Computed values

PBEsol gives RbLaSi4 [C2221] a theoretical bandgap of 0.00 eV.
PBE+D3(BJ) gives a (001)-oriented film of Cu (thickness ≈ 7 Å, Al substituted for the outermost Cu) a theoretical bandgap of 0.00 eV.
Experiment gives GaTe (layered, C2/m) a band gap of 1.66 eV (300 K). PBEsol+D3 gives epsilon-GaTe [P6̄m2] a theoretical bandgap of 0.26 eV.
PBE+D3(BJ) predicts that a two-dimensional crystal of monoclinic PdNb₂O₃S₃ [Cm] (2 layers thick) has a theoretical bandgap of 0.00 eV.
Measurements on SbNa3 (α, P63/mmc) find a band gap of 1.1 eV. r2SCAN gives cubic SbNa₃ [Fm3̄m] a theoretical bandgap of 1.20 eV.
WC gives the cubic LiMg₂Pt (110) surface [Fm3̄m] (t_film = 11.3 Å) a theoretical bandgap of 0.00 eV.
HSE06@PBE gives PbCdSSe [R3m] a theoretical bandgap of 1.08 eV.
In the lab, bulk HfN (Fm-3m) shows a band gap of 0 eV (a metal, no gap). PW91 gives the delta-HfN (001) surface (t_film = 6.8 Å) a theoretical bandgap of 0.00 eV.
Experiment gives SnSe (Pnma) a band gap of 0.9 eV (Pnma, indirect). rev-vdW-DF2 predicts that alpha-SnSe has a theoretical bandgap of 0.53 eV.
HSE06 predicts that a (112̄0)-oriented film of GaSb (around 8 Å in thickness) has a theoretical bandgap of 1.45 eV.
SCAN gives a two-dimensional crystal of trigonal MgAl₂H₈ [P3̄m1] (layer count 1) a theoretical bandgap of 5.36 eV.
HSE06@PBE gives the orthorhombic ordered Ge₀.₅Si₀.₅O₂ (100) surface [Pmn2₁] (t_film = 8.4 Å) a theoretical bandgap of 2.91 eV.